Calculated properties

LDA predicts that Pt2GeSi (Pmma, no. 51) has a DOS near E_F (about ±0.4 eV) of 0.188 states/eV per atom. r²SCAN predicts that Ir4Rh4Zn4Al3In (P-42m, no. 111) has an elastic Debye temperature θ_D of 409.2 K. HSE06 predicts that Au8In (I4/mmm, no. 139) has a volume per atom of 17.9 Å³ per atom. LDA predicts that Ni3AgCu2Al8 (Pm) (remark: doubtful: it includes the strain energy of another functional's geometry) has a mixing energy relative to Ag2CuAl4 and Ni2CuAl4 in the R3m structure of 19.93 meV/atom. PBEsol predicts that Sn4Cd5PbSe2Te8 (Amm2, no. 38) (remark: doubtful: the cell and its end members may not have kept one structure) has a mixing energy relative to Sn2Pb3SeTe4 and Sn2Cd3SeTe4 in the I4/mmm structure of 8.369 meV/atom. r²SCAN+D3(BJ) predicts that the Na_Ca defect in pyrochlore calcium pyroniobate (1 in 8) has a cell spin magnetic moment of 1 μ_B and a largest single-site spin moment (m_max) of 0.416 μ_B. BEEF-vdW gives ScAgTe2(001) surface (P-421m, no. 113) (13.7 Å film) an ionization potential of 5.32 eV. r²SCAN predicts that Sr3SiO (Pnma, no. 62) has an orientationally averaged effective hole mass (harmonic average) of 0.208 m0. v2-sregTM predicts that NbMo5W (Pm, no. 6) has a calculated band gap of 0.00 eV. HSE12 gives strontium lanthanum gallate(100) surface (I4mm, no. 107) (3.8 Å film) (remark: doubtful: it includes the strain energy of another functional's geometry) an E_surf of 0.95 J/m^2. vdW-DF-cx predicts that Ba4SnF10(100) surface (I4/m, no. 87) (9.6 Å film) (remark: doubtful: it includes the strain energy of another functional's geometry) has an E_surf of 1.07 J/m^2. r²SCAN predicts that the Vac_Ca⁰ defect (site 1 of 4) in Ca6RhPt (Amm2, no. 38) (24-atom cell) has a DOS near E_F (about ±0.4 eV) of 0.574 states/eV per atom.